Simulation summary

Calculations on Mg2Cd2Hg2TeS5 (C2) with PBEsol (remark: without LO-TO splitting) yield a highest-frequency Γ mode without LO–TO splitting of 335 cm⁻¹.

With PBEsol, we obtain for ZrNiSi (P4/nmm) a cell volume per atom of 14.8 A^3/atom.

With HISS+SOC, we obtain for In4As2PSb (I-4) a calculated band-gap energy of 0.72 eV.

Calculations on Mg₄AsSe₂Cl (I4/mmm) with PBEsol yield a Debye temperature ΘD from the average sound velocity of 368.7 K.

With r2SCAN+SOC, we obtain for the tin lead silicide Sn₂PbSi₅ (P4̄2m) (under uniaxial strain of -2.25% in the [001] direction) a cell volume per atom of 25.5 A^3/atom.

With PBEsol, we obtain for B₃GaP₄ (P3m1) a Debye temperature ΘD from the average sound velocity of 724.3 K.

Calculations on the lead zinc tin sulfide Pb₃ZnSn₂S₆ (C2/m) (with the lattice vectors of Pb₃CdSn₂S₆) with r²SCAN yield a calculated band-gap energy of 0.64 eV.

With HSE06+D3, we obtain for rhombohedral S (R3̄) a calculated band-gap energy of 3.43 eV. In experiments on S (Fddd), the band gap is 2.6 eV (300 K).